Computed values

## aqueous half-reaction [CrF4(H2O)2]⁻ + e⁻ ⇌ [CrF4]²⁻ + 2 H2O
PBE0-D3(BJ)/SMD//B3LYP-D4 with no outer waters and a literature proton hydration energy results
remark: the same calculation in ωB97M-V/SMD missed its lab check; the method's mean absolute error on like measurements is 0.38 V
standard potential E° vs. SHE: -1.15 V

## aqueous half-reaction [PtCl3(OH)3]²⁻ + 2 H⁺ + 2 e⁻ ⇌ [PtCl3(OH)]²⁻ + 2 H2O
ωB97M-V/SMD//B3LYP-D4 with 12 explicit outer waters plus a DLPNO-CCSD(T) correction found without them results
remark: the method's mean absolute error on like measurements is 0.09 V
standard potential E° vs. SHE: 1.04 V

## aqueous half-reaction [Mn(H2O)6]³⁺ + e⁻ ⇌ [Mn(H2O)6]²⁺
LC-ωPBE-D3(BJ)/SMD//B3LYP-D4 with no outer waters and a literature proton hydration energy results
remark: the same calculation in ωB97M-V/SMD missed its lab check; the method's mean absolute error on like measurements is 0.44 V
standard potential E° vs. SHE: 2.44 V

## the aqueous half-reaction [Fe(C6H5O7)(H2O)3] + e⁻ ⇌ [Fe(C6H5O7)(H2O)3]⁻, ligand, in any protonation state: citrate
r2SCAN-D4/SMD//B3LYP-D4 with 12 explicit outer waters results
remark: the method's mean absolute error on like measurements is 0.30 V
standard potential E° vs. SHE: -0.01 V

## the aqueous half-reaction [SbOCl2(OH)3]²⁻ + 2 H⁺ + 2 e⁻ ⇌ [SbCl2(OH)3]²⁻ + H2O
LC-ωPBE-D3(BJ)/SMD//B3LYP-D4 with no outer waters results
remark: the same calculation in ωB97M-V/SMD missed its lab check; the method's mean absolute error on like measurements is 0.44 V
standard potential E° vs. SHE: 0.88 V

## the aqueous half-reaction [MoO2Cl2(H2O)2] + e⁻ ⇌ [MoOCl2(OH)2(H2O)]⁻
PBE0-D3(BJ)/SMD//B3LYP-D4 with no outer waters and a literature proton hydration energy results
remark: the same calculation in ωB97M-V/SMD missed its lab check; the method's mean absolute error on like measurements is 0.38 V
standard potential E° vs. SHE: 0.32 V

## aqueous half-reaction [MoO2(OH)(H2O)3]⁺ + e⁻ ⇌ [MoO(OH)3(H2O)] + H2O
r2SCAN-D4/SMD//B3LYP-D4 with no outer waters and a literature proton hydration energy results
remark: the same calculation in ωB97M-V/SMD missed its lab check; the method's mean absolute error on like measurements is 0.26 V
standard potential E° vs. SHE: 0.06 V

## the aqueous half-reaction [VO2Cl(OH)]⁻ + H2O + e⁻ ⇌ [VOCl(OH)3]²⁻
r2SCAN-D4/SMD//B3LYP-D4 with no outer waters and a literature proton hydration energy results
remark: the same calculation in ωB97M-V/SMD missed its lab check; the method's mean absolute error on like measurements is 0.26 V
standard potential E° vs. SHE: -0.76 V

## aqueous half-reaction [Cu(H3SiO4)(H2O)5]⁺ + e⁻ ⇌ [Cu(H3SiO4)(H2O)] + 4 H2O, ligand, in any protonation state: silicate
ωB97M-V/C-PCM//B3LYP-D4 with no outer waters and a literature proton hydration energy results
remark: the same calculation in ωB97M-V/SMD missed its lab check
standard potential E° vs. SHE: 0.62 V

## aqueous half-reaction [MoO3F2(H2O)]²⁻ + H⁺ + e⁻ ⇌ [MoOF2(OH)3]²⁻
ωB97M-V/SMD//B3LYP-D4 with no outer waters results
remark: this method missed its lab check; the method's mean absolute error on like measurements is 0.49 V
standard potential E° vs. SHE: 0.17 V

## aqueous half-reaction [V(H2O)6]³⁺ + e⁻ ⇌ [V(H2O)6]²⁺
ωB97M-V/SMD//B3LYP-D4 with no outer waters and a literature proton hydration energy results
remark: this method missed its lab check; the method's mean absolute error on like measurements is 0.49 V
standard potential E° vs. SHE: 0.74 V

## the aqueous half-reaction [RuF(OH)(H2O)4]²⁺ + H⁺ + e⁻ ⇌ [RuF(H2O)5]²⁺
PBE0-D3(BJ)/SMD//B3LYP-D4 with no outer waters results
remark: the same calculation in ωB97M-V/SMD missed its lab check; the method's mean absolute error on like measurements is 0.38 V
standard potential E° vs. SHE: 1.28 V

## aqueous half-reaction [Ru(C2H3N3)(H2O)5]³⁺ + e⁻ ⇌ [Ru(C2H3N3)(H2O)5]²⁺, ligand, in any protonation state: 1,2,4-triazole
r2SCAN-D4/SMD//B3LYP-D4 with no outer waters and a literature proton hydration energy results
remark: the same calculation in ωB97M-V/SMD missed its lab check; the method's mean absolute error on like measurements is 0.26 V
standard potential E° vs. SHE: 0.51 V

## the aqueous half-reaction [Ir(OH)2(H2O)4]²⁺ + e⁻ ⇌ [Ir(OH)2(H2O)4]⁺
ωB97M-V/SMD//B3LYP-D4 with 12 explicit outer waters results
remark: the method's mean absolute error on like measurements is 0.19 V
standard potential E° vs. SHE: 1.07 V

## aqueous half-reaction [CrO2Cl2(OH)]⁻ + H2O + 3 H⁺ + 3 e⁻ ⇌ [CrCl2(OH)2(H2O)2]⁻
PBE0-D3(BJ)/SMD//B3LYP-D4 with no outer waters results
remark: the same calculation in ωB97M-V/SMD missed its lab check; the method's mean absolute error on like measurements is 0.38 V
standard potential E° vs. SHE: 1.43 V

## aqueous half-reaction [V(OH)(H2O)5]²⁺ + H⁺ + e⁻ ⇌ [V(H2O)6]²⁺
ωB97M-V/C-PCM//B3LYP-D4 with no outer waters results
remark: the same calculation in ωB97M-V/SMD missed its lab check
standard potential E° vs. SHE: 0.49 V